Within HSE06 hybrid DFT, Ba₂PbO₃ (barium lead oxide) (P2₁/c) is found to have a magnetization M of 0.0 μB per atom.